First-principles data

We ran r²SCAN+rVV10 on an N atom (in C9H24N3Zr; bonded to 2 C and Zr, and to Si of the surface) of reacted Zr(NEtMe)4 (split into C9H24N3Zr (on O and Si) and C3H8N (on Si)) on dried amorphous SiO₂ surface with strained, exposed Si and a free OH density of 1.4 nm⁻² (coverage 0.69 per nm²) (remark: one small patch, and a learned potential made the glass; the surface is metastable, as it has a lower form; other products may be lower) and found that its shortest N–C bond length is 1.49 Å, its longest N–C bond length is 1.50 Å, its length of the N–Zr bond is 2.51 Å, its N–Si bond length to the surface is 1.78 Å and its Δz above the uppermost heavy atom of the adsorbate-free surface is 0.2 Å.